Simulation summary

Al₂GaNP₂ in #44 by GGA-PBEsol (remark: without LO-TO splitting) => highest phonon wavenumber at q = 0 (without LO–TO splitting) 527 cm-1
NbCoGa₂ intermetallic in #123 by WC => magnetic moment 0.09 μB/atom
chalcopyrite AgInS2 in I-42d, +2% uniaxial strain along [100], other dimensions held by SevenNet-0 (machine-learned potential) (remark: without LO-TO splitting) => highest phonon wavenumber at q = 0 (without LO–TO splitting) 288 cm-1
Mo₃Pt intermetallic in #10 by HSE12s => lowest optical phonon frequency at Γ (imaginary shown as negative) 42.66 cm-1
GeMgO₈Sb₂ in #12 by r²SCAN+D3(BJ)-ATM => static dielectric constant κ 12.2
strontium magnesium bismuth antimonide SrMg₂BiSb in #63 by PBEsol+D3(BJ) (remark: doubtful: the cell and its end members may not have kept one structure) => mixing enthalpy with respect to I4/mmm SrMg₂Bi₂ and I4/mmm SrMg₂Sb₂ 1.065 meV per atom
BiGeV in #107 by HSEsol => theoretical energy band gap 0.00 eV
SSe₇V₂W₂ in #156 by rVV10 => C13 13.55 GPa, C33 52.77 GPa, C44 11.09 GPa, largest local magnetic moment (spin contribution) 0.926 μ_B, Voigt-Reuss-Hill Poisson ratio ν_VRH 0.256